{"formula": "rock-salt VN", "sg": "Fm-3m", "xc": "DFT-PBE", "remark": "without LO-TO splitting", "highest optical phonon frequency at Γ [cm^-1]": 360}
{"formula": "Co2PSb", "sg": "P-6m2", "xc": "PET-OMat-S (machine-learned potential)", "remark": "without LO-TO splitting", "highest optical phonon frequency at Γ [cm^-1]": 310}